Simulation summary

We ran PBE0-D3(BJ)/SMD//B3LYP-D4 on Ge–Si bond cleavage in GeH2(SiH3)-SiH3 (a cluster model of SiGe) by OH⁻ in aqueous solution (1 further explicit water, etchant at 1 mol/L, direct path with no adduct) (remark: this method missed its lab check; with so few waters the separated reactants lie too high, so the etchant seems too reactive) and found that its complexation free energy at 25 °C (reactant complex minus separated reactants) is 27.3 kJ mol⁻¹, its G(TS1) − G(separated reactants) for Ge-O formation and Ge-Si cleavage at 25 °C is 82.5 kJ mol⁻¹, its ΔG(INT) relative to isolated reactants (bond cleaved, new group on central atom, T = 25 °C) is 78.7 kJ mol⁻¹, its G_rel of the 2nd TS (H transfer, 25 °C, reference: reactants at infinite separation) is 92.3 kJ mol⁻¹ and its relative Gibbs energy of the post-reaction complex (25 °C, separated reactants as zero) is 35.5 kJ mol⁻¹.
When F⁻ attack on an In(OH)2(H2O)-OIn(OH)2(H2O) cluster representing In2O3 with In–O bond rupture in aqueous medium (3 further explicit waters, etchant at 1 mol/L, a path on which the metal first binds the new group) is calculated with PBE0-D3(BJ)/SMD//B3LYP-D4 (remark: this method missed its lab check; includes the metal's uptake of water; the metal may hold too few waters; forms with a further bridge, which can be much lower, were left out), the complexation free energy at 25 °C (reactant complex minus separated reactants) is -24.1 kJ mol⁻¹, the first transition-state free energy referenced to the reactants at infinite separation (indium–fluorine bond formation, 25 °C) is 2.8 kJ mol⁻¹, the relative Gibbs energy ΔG of the intermediate (bond uncleaved, incoming non-water group bound to the metal, 25 °C, separated reactants as zero) is -29.3 kJ mol⁻¹, the G_rel(TS2) at 25 °C (In–O bond rupture, isolated reactants = 0) is 2.7 kJ mol⁻¹ and the relative Gibbs energy of the post-reaction complex (25 °C, separated reactants as zero) is -3.7 kJ mol⁻¹.
We ran LC-ωPBE-D3(BJ)/SMD//B3LYP-D4 on the aqueous cleavage of the Si-N bond of SiCl(OH)2-NHSiH3 (a cluster model of nitride with leftover Cl) by H3PO4 with H3O⁺ (3 further explicit waters, etchant at 1 mol/L, its parts already together, associative path) (remark: this method missed its lab check) and found that its complexation free energy at 25 °C (reactant complex minus separated reactants) is 24.0 kJ mol⁻¹, its first transition-state free energy referenced to the reactants at infinite separation (silicon–oxygen bond formation, 25 °C) is 32.6 kJ mol⁻¹, its Gibbs free energy of the intermediate (adduct) relative to the separated reactants at 25 °C is 2.8 kJ mol⁻¹, its G_rel(TS2) at 25 °C (Si–N bond rupture, isolated reactants = 0) is 28.6 kJ mol⁻¹ and its relative Gibbs energy of the post-reaction complex (25 °C, separated reactants as zero) is -34.4 kJ mol⁻¹.
We ran LC-ωPBE-D3(BJ)/SMD//B3LYP-D4 on the aqueous cleavage of the Si-O bond of SiH(SiH3)2-OH (a cluster model of silicon) by OH⁻ (3 further explicit waters, etchant at 1 mol/L, associative path) (remark: this method missed its lab check) and found that its complexation free energy at 25 °C (reactant complex minus separated reactants) is -9.6 kJ mol⁻¹, its first transition-state free energy referenced to the reactants at infinite separation (silicon–oxygen bond formation, 25 °C) is 41.5 kJ mol⁻¹, its Gibbs free energy of the intermediate (adduct) relative to the separated reactants at 25 °C is 19.9 kJ mol⁻¹, its free energy of the second transition state (Si–O bond breaking and hydrogen transfer) with respect to the isolated reactants at 25 °C is 41.4 kJ mol⁻¹ and its relative Gibbs energy of the post-reaction complex (25 °C, separated reactants as zero) is -9.9 kJ mol⁻¹.
We ran PBE0-D3(BJ)/SMD//B3LYP-D4 on F⁻ attack on a Si(OH)3-Ge(GeH3)3 cluster representing SiGe with Si–Ge bond rupture in aqueous medium (3 further explicit waters, etchant at 1 mol/L, associative path) (remark: this method missed its lab check) and found that its complexation free energy at 25 °C (reactant complex minus separated reactants) is 10.6 kJ mol⁻¹, its first transition-state free energy referenced to the reactants at infinite separation (silicon–fluorine bond formation, 25 °C) is 45.5 kJ mol⁻¹, its G(first intermediate, adduct) − G(separated reactants) at 25 °C is 24.8 kJ mol⁻¹, its G_rel(TS2) at 25 °C (Si–Ge bond rupture, isolated reactants = 0) is 23.8 kJ mol⁻¹, its relative free energy of the bond-cleaved second intermediate bearing a new group on its center (25 °C, sum of isolated reactants set to zero) is -14.8 kJ mol⁻¹ and its relative Gibbs energy of the third transition state (hydrogen transfer, 25 °C, separated reactants = 0) is 10.7 kJ mol⁻¹.
We ran LC-ωPBE-D3(BJ)/SMD//B3LYP-D4 on Si-N bond breaking by H2O in the water-solvated SiF3-NHCH3 cluster model of SiCN (3 further explicit waters, in pure water, associative path) (remark: this method missed its lab check) and found that its complexation free energy at 25 °C (reactant complex minus separated reactants) is 26.3 kJ mol⁻¹, its G(first intermediate, adduct) − G(separated reactants) at 25 °C is 8.4 kJ mol⁻¹, its second-intermediate free energy referenced to the free reactants (adduct, 25 °C) is 14.7 kJ mol⁻¹, its Gibbs energy of the third reaction intermediate (adduct) minus the summed Gibbs energies of the individual reactants at 25 °C is -57.4 kJ mol⁻¹, its free energy of the Si–N bond-breaking transition state TS4 relative to the isolated reactants at 25 °C is -3.1 kJ mol⁻¹ and its relative Gibbs energy of the post-reaction complex (25 °C, separated reactants as zero) is -96.1 kJ mol⁻¹.
When the aqueous cleavage of the Ge-H bond of GeH(SiH3)2-H (a cluster model of SiGe) by HF with H3O⁺ (3 further explicit waters, etchant at 1 mol/L, its parts already together, direct path with no adduct) is calculated with ωB97M-V/SMD//B3LYP-D4 (remark: this method missed its lab check), the complexation free energy at 25 °C (reactant complex minus separated reactants) is 35.9 kJ mol⁻¹, the free energy barrier measured from the isolated reactants at 25 °C for forming Ge–F and breaking Ge–H with 3 H transfers is 137.8 kJ mol⁻¹ and the relative Gibbs energy of the post-reaction complex (25 °C, separated reactants as zero) is 17.5 kJ mol⁻¹.
When the aqueous cleavage of the Sn-O bond of SnF3-OSn(OH)3 (a cluster model of SnO2) by HCl (3 further explicit waters, etchant at 1 mol/L, its parts already together, a path on which the metal first binds the new group) is calculated with ωB97M-V/C-PCM//B3LYP-D4 (remark: this method missed its lab check; includes the metal's uptake of water; the metal may hold too few waters; forms with a further bridge, which can be much lower, were left out), the complexation free energy at 25 °C (reactant complex minus separated reactants) is -151.0 kJ mol⁻¹, the first transition-state free energy referenced to the reactants at infinite separation (tin–chlorine bond formation, 25 °C) is -116.5 kJ mol⁻¹, the relative Gibbs energy ΔG of the intermediate (bond uncleaved, incoming non-water group bound to the metal, 25 °C, separated reactants as zero) is -220.6 kJ mol⁻¹, the G_rel(TS2) at 25 °C (Sn–O bond rupture, isolated reactants = 0) is -147.4 kJ mol⁻¹ and the relative Gibbs energy of the post-reaction complex (25 °C, separated reactants as zero) is -173.0 kJ mol⁻¹.
When Ge–Ge bond rupture on H₂O attack in aqueous medium (germanium represented by the cluster GeH2(GeH3)–GeH3) (no further explicit waters, etchant at 1 mol/L, direct path with no adduct) is calculated with DLPNO-CCSD(T)/CBS//B3LYP-D4 plus ωB97M-V/SMD solvation (remark: this method missed its lab check), the complexation free energy at 25 °C (reactant complex minus separated reactants) is 12.0 kJ mol⁻¹, the free energy of the activated complex relative to the isolated reactants, Ge-O bond forming as the Ge-Ge bond breaks with H transfer, 25 °C is 211.8 kJ mol⁻¹ and the relative Gibbs energy of the post-reaction complex (25 °C, separated reactants as zero) is 38.7 kJ mol⁻¹.
When water-mediated cleavage of the Si-O bond of Si(CH2OH)(OH)2-OSiH3 in the aqueous phase (cluster stand-in for a low-k film or silane monolayer) (3 further explicit waters, in pure water, associative path) is calculated with ωB97M-V/C-PCM//B3LYP-D4 (remark: this method missed its lab check), the complexation free energy at 25 °C (reactant complex minus separated reactants) is 7.2 kJ mol⁻¹, the Gibbs free energy of the intermediate (adduct) relative to the separated reactants at 25 °C is 85.5 kJ mol⁻¹ and the relative Gibbs energy of the post-reaction complex (25 °C, separated reactants as zero) is 27.2 kJ mol⁻¹.
We ran PBE0-D3(BJ)/SMD//B3LYP-D4 on the aqueous cleavage of the Si-O bond of SiH(SiH3)2-OH (a cluster model of silicon) by water (helped by H3PO4) (3 further explicit waters, etchant at 1 mol/L, associative path) (remark: this method missed its lab check) and found that its complexation free energy at 25 °C (reactant complex minus separated reactants) is 5.1 kJ mol⁻¹, its Gibbs free energy of the first transition state (Si-O bond formation and H transfer) relative to the separated reactants at 25 °C is 63.2 kJ mol⁻¹, its Gibbs free energy of the intermediate (adduct) relative to the separated reactants at 25 °C is 60.7 kJ mol⁻¹ and its relative Gibbs energy of the post-reaction complex (25 °C, separated reactants as zero) is 14.2 kJ mol⁻¹.
We ran PBE0-D3(BJ)/SMD//B3LYP-D4 on W-O bond breaking by H2O in the water-solvated WO2(OH)-OWO2OH cluster model of WO3 (6 further explicit waters, in pure water, hydrolysis) (remark: this method missed its lab check; includes the metal's uptake of water; the metal may hold too few waters; forms with a further bridge, which can be much lower, were left out) and found that its complexation free energy at 25 °C (reactant complex minus separated reactants) is -59.2 kJ mol⁻¹, its ΔG‡ (W–O cleavage, 25 °C, vs. separated reactants) is -13.6 kJ mol⁻¹ and its relative Gibbs energy of the post-reaction complex (25 °C, separated reactants as zero) is -19.3 kJ mol⁻¹.
We ran LC-ωPBE-D3(BJ)/SMD//B3LYP-D4 on H3O⁺-assisted hydrolysis of AlCl2(H2O)–OAl(OH)2(H2O) (a cluster mimicking Al2O3) at the Al–O bond in water (3 further explicit waters, etchant at 1 mol/L, hydrolysis) (remark: this method missed its lab check; includes the metal's uptake of water; the metal may hold too few waters; forms with a further bridge, which can be much lower, were left out) and found that its complexation free energy at 25 °C (reactant complex minus separated reactants) is -39.8 kJ mol⁻¹, its ΔG‡ (Al–O cleavage, 25 °C, vs. separated reactants) is -8.0 kJ mol⁻¹ and its relative Gibbs energy of the post-reaction complex (25 °C, separated reactants as zero) is -21.1 kJ mol⁻¹.
We ran ωB97M-V/SMD//B3LYP-D4 on the cleavage of the Si–O bond by H3PO4 in water for the Si(OH)2F-OSi(OH)3 cluster model of SiO2 (3 further explicit waters, etchant at 1 mol/L, associative path) (remark: this method missed its lab check) and found that its complexation free energy at 25 °C (reactant complex minus separated reactants) is 5.0 kJ mol⁻¹ and its G(first intermediate, adduct) − G(separated reactants) at 25 °C is 20.6 kJ mol⁻¹.
When Si–Ge bond cleavage in SiH(GeH3)2-GeH3 (a cluster model of SiGe) by NH2O⁻ in aqueous solution (3 further explicit waters, etchant at 1 mol/L, associative path) is calculated with ωB97M-V/SMD//B3LYP-D4 (remark: this method missed its lab check), the complexation free energy at 25 °C (reactant complex minus separated reactants) is 26.5 kJ mol⁻¹, the G(first intermediate, adduct) − G(separated reactants) at 25 °C is 3.5 kJ mol⁻¹, the relative free energy of the bond-cleaved second intermediate bearing a new group on its center (25 °C, sum of isolated reactants set to zero) is 17.4 kJ mol⁻¹, the relative Gibbs energy of the third transition state (hydrogen transfer, 25 °C, separated reactants = 0) is 61.3 kJ mol⁻¹ and the relative Gibbs energy of the post-reaction complex (25 °C, separated reactants as zero) is -47.5 kJ mol⁻¹.
When the Si(OSiH3)(OH)F-OSiH3 + 2 HF reaction (aqueous, Si-O cleavage, SiO2 cluster model) (3 further explicit waters, etchant at 1 mol/L, its parts already together, associative path) is calculated with PBE0-D3(BJ)/SMD//B3LYP-D4 (remark: this method missed its lab check), the complexation free energy at 25 °C (reactant complex minus separated reactants) is 25.5 kJ mol⁻¹, the first transition-state free energy referenced to the reactants at infinite separation (silicon–fluorine bond formation, 25 °C) is 54.0 kJ mol⁻¹, the G(first intermediate, adduct) − G(separated reactants) at 25 °C is 34.2 kJ mol⁻¹, the G(TS2, 3 H transfers) − G(separated reactants) at 25 °C is 39.6 kJ mol⁻¹, the second-intermediate free energy referenced to the free reactants (adduct, 25 °C) is 38.7 kJ mol⁻¹ and the Gibbs free energy of TS3 (Si-O bond cleavage) relative to the separated reactants at 25 °C is 51.2 kJ mol⁻¹.
We ran DLPNO-CCSD(T)/CBS//B3LYP-D4 plus ωB97M-V/SMD solvation on the acidic hydrolysis of Si(OH)2F-OH at the Si-O bond by H3O⁺ in aqueous solution (3 further explicit waters, etchant at 1 mol/L, associative path) (remark: this method missed its lab check; probably too high, as the hydronium must stay beside the bond) and found that its complexation free energy at 25 °C (reactant complex minus separated reactants) is 31.8 kJ mol⁻¹, its G(first intermediate, adduct) − G(separated reactants) at 25 °C is 67.3 kJ mol⁻¹, its second-intermediate free energy referenced to the free reactants (adduct, 25 °C) is 64.0 kJ mol⁻¹, its Gibbs energy of the third reaction intermediate (adduct) minus the summed Gibbs energies of the individual reactants at 25 °C is 66.3 kJ mol⁻¹, its free energy of the Si–O bond-breaking transition state TS4 relative to the isolated reactants at 25 °C is 68.2 kJ mol⁻¹ and its relative Gibbs energy of the post-reaction complex (25 °C, separated reactants as zero) is 29.8 kJ mol⁻¹.
We ran ωB97M-V/SMD//B3LYP-D4 on the rupture of the Si–N linkage upon OH⁻ attack on SiF3–NHSiH3 (a molecular model of silicon nitride) in aqueous media (6 further explicit waters, etchant at 1 mol/L, associative path) (remark: this method missed its lab check) and found that its complexation free energy at 25 °C (reactant complex minus separated reactants) is 9.4 kJ mol⁻¹, its Gibbs free energy of the first transition state (Si-O bond formation and H transfer) relative to the separated reactants at 25 °C is 31.1 kJ mol⁻¹, its G(first intermediate, adduct) − G(separated reactants) at 25 °C is -77.4 kJ mol⁻¹, its G(TS2) − ΣG(isolated reactants) for the Si–O bond-forming step at 25 °C is -26.1 kJ mol⁻¹, its second-intermediate free energy referenced to the free reactants (adduct, 25 °C) is -31.8 kJ mol⁻¹ and its ΔG(separated reactants → TS3) at 25 °C with 2 H transfers in TS3 is -14.1 kJ mol⁻¹.
We ran LC-ωPBE-D3(BJ)/SMD//B3LYP-D4 on the aqueous cleavage of the Si-H bond of Si(OSiH3)2(SiH3)-H (a cluster model of silicon's native oxide) by acid hydrolysis with H3O⁺ (3 further explicit waters, etchant at 1 mol/L, direct path with no adduct) (remark: this method missed its lab check; probably too high, as the hydronium must stay beside the bond) and found that its complexation free energy at 25 °C (reactant complex minus separated reactants) is 42.6 kJ mol⁻¹, its free energy barrier measured from the isolated reactants at 25 °C for forming Si–O and breaking Si–H with 3 H transfers is 121.9 kJ mol⁻¹ and its relative Gibbs energy of the post-reaction complex (25 °C, separated reactants as zero) is -41.9 kJ mol⁻¹.
We ran LC-ωPBE-D3(BJ)/SMD//B3LYP-D4 on the wet chemical oxidation of the Si-Ge bond in SiGe (cluster model SiH2(GeH3)-GeH3) by HO2⁻ in water (2 further explicit waters, etchant at 1 mol/L, multistep oxidation) (remark: this method missed its lab check) and found that its complexation free energy at 25 °C (reactant complex minus separated reactants) is 31.7 kJ mol⁻¹, its first transition-state free energy referenced to the reactants at infinite separation (silicon–oxygen bond formation, 25 °C) is 39.0 kJ mol⁻¹, its Gibbs free energy of the intermediate (adduct) relative to the separated reactants at 25 °C is 35.1 kJ mol⁻¹, its Gibbs free energy of TS2 (Ge–O bond formation, Si–Ge and O–O bond cleavage, H transfer) relative to the separated reactants at 25 °C is 79.0 kJ mol⁻¹ and its relative Gibbs energy of the post-reaction complex (25 °C, separated reactants as zero) is -395.9 kJ mol⁻¹.
We ran PBE0-D3(BJ)/SMD//B3LYP-D4 on H3O⁺-assisted Si–O bond cleavage by HF in the low-k organosilicate cluster model Si(CH3)(OH)2-OSiH3 in aqueous solution (3 further explicit waters, etchant at 1 mol/L, its parts already together, associative path) (remark: this method missed its lab check) and found that its complexation free energy at 25 °C (reactant complex minus separated reactants) is 19.2 kJ mol⁻¹.
We ran LC-ωPBE-D3(BJ)/SMD//B3LYP-D4 on Sn–O bond cleavage in Sn(OH)-OSnOH (a cluster model of SnO) by HF2⁻ in aqueous solution (3 further explicit waters, etchant at 1 mol/L, a path on which the metal first binds the new group) (remark: this method missed its lab check; includes the metal's uptake of water; the metal may hold too few waters; forms with a further bridge, which can be much lower, were left out) and found that its complexation free energy at 25 °C (reactant complex minus separated reactants) is -70.2 kJ mol⁻¹, its Gibbs free energy of the first transition state (Sn-F bond formation and H transfer) relative to the separated reactants at 25 °C is -63.8 kJ mol⁻¹, its free energy of intermediate 1 (bond not yet cleaved, new ligand other than water bound to the metal) at 25 °C with respect to the separated reactants is -93.5 kJ mol⁻¹, its relative Gibbs free energy of transition state 2 vs. separated reactants, Sn–F bond forming and Sn–O bond breaking, at 25 °C is -76.6 kJ mol⁻¹, its Gibbs energy of the 2nd intermediate with respect to the infinitely separated reactants at 25 °C (bond retained, new group other than water coordinated to the metal) is -108.1 kJ mol⁻¹ and its relative Gibbs energy of the post-reaction complex (25 °C, separated reactants as zero) is -91.1 kJ mol⁻¹.
When aqueous-phase oxidation by peroxyacetic acid of the Si-Si bond in silicon modeled as a Si(OH)3-SiH2SiH3 cluster (3 further explicit waters, etchant at 1 mol/L, multistep oxidation) is calculated with LC-ωPBE-D3(BJ)/SMD//B3LYP-D4 (remark: this method missed its lab check), the complexation free energy at 25 °C (reactant complex minus separated reactants) is 13.2 kJ mol⁻¹, the Gibbs free energy of the first transition state (Si-O bond formation and H transfer) relative to the separated reactants at 25 °C is 65.8 kJ mol⁻¹, the Gibbs free energy of the intermediate (adduct) relative to the separated reactants at 25 °C is 66.1 kJ mol⁻¹, the Gibbs free energy change from the free reactants to the second transition state (Si–O bond forms as the Si–Si and O–O bonds break) at 25 °C is 90.0 kJ mol⁻¹ and the relative Gibbs energy of the post-reaction complex (25 °C, separated reactants as zero) is -513.7 kJ mol⁻¹.
We ran r2SCAN-D4/SMD//B3LYP-D4 on Si–O bond cleavage in Si(OH)F2-OSi(OH)3 (a cluster model of SiO2) by H2F3⁻ in aqueous solution (3 further explicit waters, etchant at 1 mol/L, associative path) (remark: this method missed its lab check) and found that its complexation free energy at 25 °C (reactant complex minus separated reactants) is -20.2 kJ mol⁻¹, its first transition-state free energy referenced to the reactants at infinite separation (silicon–fluorine bond formation, 25 °C) is 4.5 kJ mol⁻¹, its G(first intermediate, adduct) − G(separated reactants) at 25 °C is -17.4 kJ mol⁻¹, its G_rel of the 2nd TS (H transfer, 25 °C, reference: reactants at infinite separation) is -13.0 kJ mol⁻¹, its second-intermediate free energy referenced to the free reactants (adduct, 25 °C) is -24.6 kJ mol⁻¹ and its ΔG(TS3) vs. separated reactants (Si–F formation, H transfer, 25 °C) is -1.7 kJ mol⁻¹.
We ran PBE0-D3(BJ)/SMD//B3LYP-D4 on anionic HF2⁻ cleavage of the Sn-O bond of the Sn(CH3)2(OH)-OSn(OH)2CH3 cluster (tin-oxo resist model) in water (3 further explicit waters, etchant at 1 mol/L, a path on which the metal first binds the new group) (remark: this method missed its lab check; includes the metal's uptake of water; the metal may hold too few waters; forms with a further bridge, which can be much lower, were left out) and found that its complexation free energy at 25 °C (reactant complex minus separated reactants) is 12.9 kJ mol⁻¹, its Gibbs free energy of the first transition state (Sn-F bond formation and H transfer) relative to the separated reactants at 25 °C is 20.3 kJ mol⁻¹, its free energy of intermediate 1 (bond not yet cleaved, new ligand other than water bound to the metal) at 25 °C with respect to the separated reactants is -10.6 kJ mol⁻¹, its Gibbs energy of the 2nd intermediate with respect to the infinitely separated reactants at 25 °C (bond retained, new group other than water coordinated to the metal) is -27.4 kJ mol⁻¹, its ΔG(separated reactants → TS3) at 25 °C with 2 H transfers in TS3 is 10.6 kJ mol⁻¹ and its Gibbs free energy of the third intermediate (bond intact, new non-water ligand on the metal) relative to the separated reactants at 25 °C is -26.7 kJ mol⁻¹.
When the aqueous cleavage of the Si-O bond of Si(CH3)2-O in the ring Si(CH3)2O(SiH2O)3 (a cluster model of a low-k organosilicate) by F⁻ (3 further explicit waters, etchant at 1 mol/L, associative path) is calculated with ωB97M-V/SMD//B3LYP-D4 (remark: this method missed its lab check), the complexation free energy at 25 °C (reactant complex minus separated reactants) is 41.8 kJ mol⁻¹, the first transition-state free energy referenced to the reactants at infinite separation (silicon–fluorine bond formation, 25 °C) is 62.2 kJ mol⁻¹, the Gibbs free energy of the intermediate (adduct) relative to the separated reactants at 25 °C is 58.7 kJ mol⁻¹, the G_rel(TS2) at 25 °C (Si–O bond rupture, isolated reactants = 0) is 78.4 kJ mol⁻¹ and the relative Gibbs energy of the post-reaction complex (25 °C, separated reactants as zero) is 55.5 kJ mol⁻¹.
We ran ωB97M-V/C-PCM//B3LYP-D4 on the combined attack of HF and H3O⁺ on a Si(OH)3-OSi(OSiH3)3 cluster representing SiO2 with Si–O bond rupture in aqueous medium (3 further explicit waters, etchant at 1 mol/L, its parts already together, associative path) (remark: this method missed its lab check) and found that its complexation free energy at 25 °C (reactant complex minus separated reactants) is 31.1 kJ mol⁻¹, its Gibbs free energy of the first transition state (Si-F bond formation and H transfer) relative to the separated reactants at 25 °C is 70.2 kJ mol⁻¹, its G(first intermediate, adduct) − G(separated reactants) at 25 °C is 34.5 kJ mol⁻¹, its second-intermediate free energy referenced to the free reactants (adduct, 25 °C) is 31.6 kJ mol⁻¹, its Gibbs free energy of TS3 (Si-O bond cleavage) relative to the separated reactants at 25 °C is 38.7 kJ mol⁻¹ and its relative Gibbs energy of the post-reaction complex (25 °C, separated reactants as zero) is 32.3 kJ mol⁻¹.
When Si-N bond breaking by H2O in the water-solvated Si(OH)3-N(CH3)SiH3 cluster model of SiCN (3 further explicit waters, in pure water, associative path) is calculated with ωB97M-V/SMD//B3LYP-D4 (remark: this method missed its lab check), the complexation free energy at 25 °C (reactant complex minus separated reactants) is 12.4 kJ mol⁻¹, the Gibbs free energy of the intermediate (adduct) relative to the separated reactants at 25 °C is 77.6 kJ mol⁻¹, the ΔG_TS2 (Si-N breaking + 3 H transfers, T = 25 °C, relative to the free reactants) is 80.6 kJ mol⁻¹ and the relative Gibbs energy of the post-reaction complex (25 °C, separated reactants as zero) is -21.9 kJ mol⁻¹.
We ran PBE0-D3(BJ)/SMD//B3LYP-D4 on the breaking of the silicon-silicon bond in SiH(SiH3)2-SiH3 (a molecular model of silicon) by the OH⁻ ion in water (6 further explicit waters, etchant at 1 mol/L, associative path) (remark: this method missed its lab check) and found that its complexation free energy at 25 °C (reactant complex minus separated reactants) is 29.3 kJ mol⁻¹, its first transition-state free energy referenced to the reactants at infinite separation (silicon–oxygen bond formation, 25 °C) is 53.4 kJ mol⁻¹, its G(first intermediate, adduct) − G(separated reactants) at 25 °C is 33.6 kJ mol⁻¹, its ΔG_TS2 (Si-Si breaking, T = 25 °C, relative to the free reactants) is 64.3 kJ mol⁻¹, its relative free energy of the bond-cleaved second intermediate bearing a new group on its center (25 °C, sum of isolated reactants set to zero) is 51.8 kJ mol⁻¹ and its relative Gibbs energy of the third transition state (hydrogen transfer, 25 °C, separated reactants = 0) is 49.3 kJ mol⁻¹.
When Ti–O bond cleavage in Ti(OH)3-OTi(OH)3 (a cluster model of TiO2) by OH⁻ in aqueous solution (no further explicit waters, etchant at 1 mol/L, hydrolysis) is calculated with r2SCAN-D4/SMD//B3LYP-D4 (remark: this method missed its lab check; includes the metal's uptake of water; the metal may hold too few waters; with so few waters the separated reactants lie too high, so the etchant seems too reactive; forms with a further bridge, which can be much lower, were left out), the complexation free energy at 25 °C (reactant complex minus separated reactants) is -97.9 kJ mol⁻¹, the ΔG‡ (Ti–O cleavage, 25 °C, vs. separated reactants) is -62.4 kJ mol⁻¹ and the relative Gibbs energy of the post-reaction complex (25 °C, separated reactants as zero) is -74.7 kJ mol⁻¹.
When the wet-etch step in which H3PO4 in water breaks the Si-C bond of the SiC or SiCO model cluster Si(OH)2F-CH2SiH3 (3 further explicit waters, etchant at 1 mol/L, associative path) is calculated with LC-ωPBE-D3(BJ)/SMD//B3LYP-D4 (remark: this method missed its lab check), the complexation free energy at 25 °C (reactant complex minus separated reactants) is 25.1 kJ mol⁻¹, the first transition-state free energy referenced to the reactants at infinite separation (silicon–oxygen bond formation, 25 °C) is 45.6 kJ mol⁻¹, the Gibbs free energy of the intermediate (adduct) relative to the separated reactants at 25 °C is 41.5 kJ mol⁻¹, the free energy of the second transition state (Si–C bond breaking, 2 hydrogen transfers) with respect to the isolated reactants at 25 °C is 158.3 kJ mol⁻¹ and the relative Gibbs energy of the post-reaction complex (25 °C, separated reactants as zero) is -48.2 kJ mol⁻¹.
We ran LC-ωPBE-D3(BJ)/SMD//B3LYP-D4 on the aqueous cleavage of the Si-Ge bond of SiH(OH)2-GeH3 (a cluster model of SiGe) by water (helped by NH3) (3 further explicit waters, etchant at 1 mol/L, associative path) (remark: this method missed its lab check) and found that its complexation free energy at 25 °C (reactant complex minus separated reactants) is 12.3 kJ mol⁻¹, its Gibbs free energy of the first transition state (Si-O bond formation and H transfer) relative to the separated reactants at 25 °C is 51.5 kJ mol⁻¹, its G(first intermediate, adduct) − G(separated reactants) at 25 °C is 40.5 kJ mol⁻¹, its relative free energy of the bond-cleaved second intermediate bearing a new group on its center (25 °C, sum of isolated reactants set to zero) is 12.9 kJ mol⁻¹, its relative Gibbs energy of the third transition state (hydrogen transfer, 25 °C, separated reactants = 0) is 21.4 kJ mol⁻¹ and its relative Gibbs energy of the post-reaction complex (25 °C, separated reactants as zero) is -72.3 kJ mol⁻¹.